Calculated properties

According to DFT (PBE), indium nitride (P6$_3$/mmc) has a ρ of 7.928 g/cc, an average nearest-neighbour interatomic distance of 2.374 angstrom, a lattice parameter a of 3.280 angstrom, a length of lattice vector c of 11.59 angstrom and a ⟨d⟩ from the In site to its 6 NNs of 2.384 angstrom. In the lab, InN (wurtzite, P63mc) shows a density of 6.88 g/cm³ (300 K).

According to DFT (PBE), antifluorite copper(I) telluride has a ρ of 7.186 g/cc, an average nearest-neighbour interatomic distance of 2.674 angstrom, a lattice parameter a of 6.175 angstrom and a ⟨d⟩ from the Te site to its 8 NNs of 2.674 angstrom. In the lab, it shows a = 6.03 Å (cubic f.c.). In the lab, Cu2Te (hexagonal, P6/mmm) shows a density of 7.41 g/cm³ (calculated (X-ray) density).

According to DFT (PBEsol), the zirconium molybdenum vanadium nitride Zr$_3$Mo$_2$VN$_6$ (P3m1) has a ρ of 7.781 g/cc, an average nearest-neighbour interatomic distance of 2.183 angstrom, a lattice parameter a of 2.945 angstrom, a length of lattice vector c of 17.06 angstrom and a ⟨d⟩ from the V site to its 6 NNs of 2.095 angstrom.

According to DFT (PBEsol), intermetallic PdIn$_2$ (Immm) has a ρ of 9.646 g/cc, an average nearest-neighbour interatomic distance of 2.851 angstrom, a lattice parameter a of 3.602 angstrom, a unit-cell parameter b of 3.651 angstrom, a length of lattice vector c of 8.798 angstrom and a ⟨d⟩ from the Pd site to its 12 NNs of 3.049 angstrom.